Relaxed structures from a DFT study of S on O's site next to interstitial O in SiO2 (P3221)

They can include metastable forms, forms that only their symmetry keeps from distorting, and reference structures, such as a clean host or a free molecule. Many lattices were held, and may come from another functional. Learned potentials proposed many of the starting structures, and made any amorphous part.

A supercell with the defect (96 O, 1 S and 48 Si atoms, charge +1, net moment 1 μB), relaxed in HSE06:
145
Lattice="-12.2981 4.2602 0 -2.4596 -12.7805 0 7.3788 4.2602 10.8321" pbc="T T T"
Si -8.595 -6.286 0.048
Si -3.584 -6.272 0.049
Si -8.623 2.237 0.108
O -11.966 2.775 0.519
O -4.639 -10.297 0.644
O -7.117 -6.045 0.632
O -4.598 -1.665 0.568
O -7.106 2.433 0.608
O -12.006 -6.04 0.65
O -9.524 -1.778 0.653
O -2.155 -6.038 0.756
O -2.174 -11.019 1.145
O -2.13 -2.311 1.079
O -4.642 1.704 1.089
O -9.576 -6.775 1.238
O -4.636 -6.776 1.157
O -11.966 -2.506 1.183
O -7.023 -2.437 1.175
O -9.581 2.032 1.377
Si -3.596 -2.167 1.731
Si -3.619 -10.77 1.805
Si -6.09 -6.507 1.786
Si -8.491 -2.263 1.793
Si -6.081 1.961 1.764
Si -11.123 2.223 1.773
Si -11.043 -6.499 1.853
Si -1.101 -6.535 1.87
O 0.483 -3.431 2.169
O -4.11 -3.57 2.346
O -8.936 -3.699 2.377
O -6.602 0.586 2.422
O -6.599 -7.872 2.462
O -1.584 -7.918 2.54
O -1.666 0.644 2.481
O -11.621 -7.823 2.561
O -3.531 -9.632 2.948
O -10.963 -5.306 2.946
O -6.002 -5.335 2.891
O -3.563 -1.097 2.934
O -5.985 3.093 2.906
O -8.457 -1.176 3.004
O 1.16 -1.03 3.028
O -0.958 -5.434 3.053
Si -9.908 -4.249 3.531
Si -5.053 -4.191 3.503
Si -0.09 -4.15 3.48
Si -7.545 -8.536 3.581
Si -2.607 -8.513 3.634
Si -7.498 -0.012 3.62
Si -2.61 0.003 3.622
Si 2.185 0.029 3.683
O -10.695 -2.962 4.139
O -8.521 -7.422 4.218
O -3.529 -7.333 4.22
O -5.98 -3.068 4.187
O 1.251 -4.576 4.307
O -8.424 1.132 4.265
O -3.54 1.135 4.283
O -1.003 -3.187 4.373
O 1.243 1.139 4.369
O -9.073 -4.904 4.733
O -4.123 -4.82 4.664
O -4.151 3.641 4.747
O -1.693 -0.674 4.761
O -6.541 -0.606 4.775
O -9.177 3.592 4.793
O -1.76 -9.132 4.872
Si 1.796 -5.89 5.001
Si -3.693 -6.2 5.346
Si -8.592 -6.302 5.371
Si -5.991 -1.989 5.386
Si -8.585 2.237 5.429
Si -3.65 2.269 5.421
Si -1.138 -2.006 5.466
Si 1.184 2.249 5.518
O -9.16 -1.536 5.845
O -7.162 -6.05 6.044
O -4.524 -1.769 6.002
O -2.281 -5.92 6.113
O 0.299 -1.69 6.119
O -2.213 2.506 6.113
O 2.654 2.476 6.135
O -7.156 2.551 6.099
O 0.626 -6.059 6.211
O -4.705 -6.71 6.482
O -7.155 5.993 6.514
S 0.141 -7.49 6.63
O 2.713 -2.583 6.572
O -6.93 -2.518 6.604
O -2.123 -2.51 6.642
O -4.681 1.799 6.562
O 0.215 1.822 6.73
Si -8.405 -2.181 7.141
Si -6.137 -6.521 7.186
Si -3.608 -2.293 7.224
Si 3.733 1.979 7.229
Si -6.119 2.053 7.23
Si 1.288 -2.264 7.256
Si -1.286 1.942 7.303
Si -1.623 -6.517 7.432
O 3.127 -7.769 7.653
O -4.155 -3.691 7.812
O -1.775 0.505 7.833
O 0.687 -3.626 7.881
O 3.266 0.617 7.924
O -6.595 0.657 7.871
O -4.114 4.863 7.855
O 0.099 4.991 7.994
O -6.066 -5.396 8.337
O 3.842 3.17 8.32
O 3.875 -5.386 8.353
O -3.623 -1.216 8.427
O 1.436 -1.185 8.439
O -6.033 3.167 8.394
O -1.136 -5.434 8.473
O -1.342 2.943 8.576
Si 2.326 -8.436 8.9
Si -5.083 -4.3 8.987
Si -2.68 -0.068 9.047
Si -7.498 0.013 9.033
Si -5.051 4.271 9.032
Si -0.197 -4.247 9.072
Si 2.348 -0.029 9.082
Si -0.5 4.137 9.228
O 1.384 -7.318 9.578
O -5.977 -3.159 9.68
O -1.173 -3.161 9.73
O 3.877 -3.125 9.716
O -3.574 1.105 9.687
O 1.39 1.1 9.71
O -5.934 5.457 9.67
O 5.776 3.744 10.002
O -4.113 -4.994 10.074
O 0.738 3.605 10.105
O -1.409 5.152 10.061
O 0.77 -4.867 10.197
O -1.737 -0.66 10.213
O -6.565 -0.645 10.166
O 3.305 -0.622 10.233
O -4.133 3.613 10.181
Si 6.265 2.397 10.739
Si 1.298 -6.262 10.805
Si -6.071 -2.027 10.822
Si -3.606 2.24 10.831
Si 1.324 2.276 10.805
